DFT results

Within DFT-r2SCAN, orthorhombic O₃TiZn (Cmc2₁, #36) is found to have a one-dimensional root-mean-square displacement of oxygen at 0 K of 5.6 pm, a one-dimensional root-mean-square displacement of oxygen at room temperature of 8.5 pm, a one-dimensional root-mean-square displacement of titanium at 0 K of 4.2 pm, a one-dimensional root-mean-square displacement of titanium at room temperature of 7.7 pm, a one-dimensional root-mean-square displacement of zinc at 0 K of 4.5 pm and a one-dimensional root-mean-square displacement of zinc at room temperature of 9.5 pm.

wurtzite-derived MoN₄Zn₃ was studied in DFT-r2SCAN, where its one-dimensional root-mean-square displacement of nitrogen at 0 K equals 5.2 pm, its one-dimensional root-mean-square displacement of nitrogen at room temperature equals 7.3 pm, its one-dimensional root-mean-square displacement of zinc at 0 K equals 4.2 pm, its one-dimensional root-mean-square displacement of zinc at room temperature equals 7.8 pm, its one-dimensional root-mean-square displacement of molybdenum at 0 K equals 3.1 pm and its one-dimensional root-mean-square displacement of molybdenum at room temperature equals 5.6 pm.